H/Si(110) at a coverage of one H on every top-layer Si atom, etch step (*Si)(*SiH)2Si• + BCl3(g) → (*Si)(*SiH)2SiCl + BCl2(g) (the dangling bond taking Cl from BCl3), 1.25 nm² cell | HSE06-D3(BJ)//r²SCAN+rVV10 (remark: its k-points omit Γ, so the gap may be too wide) | calculated HOMO–LUMO gap of the thin slab before the step, including surface states: 1.57 eV | slab HOMO energy vs. vacuum before the reaction step: -5.28 eV | lowest unoccupied level of the slab relative to the vacuum level before reaction: -3.71 eV | calculated transition-state bandgap of the thin slab with surface states: 1.49 eV | calculated thin-slab E_gap incl. surface states after reaction and desorption of any volatile product: 2.51 eV | E_HOMO − E_vac of the slab (after the step, any gaseous product desorbed): -5.71 eV
(101) surface of α-cristobalite SiO₂ with 4.9 Q³ silanols per nm², reaction O-AlCl2* + N2H4 → O-AlCl(NHNH2)* + HCl (co-reactant's ligand exchange; following O-H* + AlCl3 → O-AlCl2* + HCl; the grafted Al is bonded to one O and one OH of the surface), 1.63 nm² cell | HSE06-D3(BJ)//r²SCAN+rVV10 (remark: the saddle covers only part of the step) | calculated transition-state bandgap of the thin slab with surface states included: 5.10 eV
H/Ge(111) at a coverage of one H on every top-layer Ge atom, etch step (*Ge)SiH(OH)2 → *GeH + Si(OH)2(g) (Si(OH)2 leaving), 1.25 nm² cell | HSE06-D3(BJ)//r²SCAN+rVV10 (remark: its k-points omit Γ, so the gap may be too wide) | calculated HOMO–LUMO gap of the thin slab before the step, including surface states: 1.82 eV | slab HOMO energy vs. vacuum before the reaction step: -5.21 eV | lowest unoccupied level of the slab relative to the vacuum level before reaction: -3.40 eV | calculated thin-slab E_gap incl. surface states after reaction and desorption of any volatile product: 1.82 eV | E_HOMO − E_vac of the slab (after the step, any gaseous product desorbed): -4.86 eV | position of the slab's lowest empty electronic level after the step and loss of any gaseous product (vacuum level set to zero): -3.04 eV
bare α-Al2O3(1-102), etch step *AlF2 + HF(g) → *AlF2-F + H (on 1 O), where F is shared with Al (HF splitting its H-F bond; once the site has reacted with 2 HF), 1.22 nm² cell | HSE06-D3(BJ)//r²SCAN+rVV10 | calculated HOMO–LUMO gap of the thin slab before the step, including surface states: 5.66 eV | slab HOMO energy vs. vacuum before the reaction step: -7.50 eV | lowest unoccupied level of the slab relative to the vacuum level before reaction: -1.84 eV | calculated gap between the highest occupied and lowest unoccupied levels of the thin slab with adsorbed products, including surface states: 5.79 eV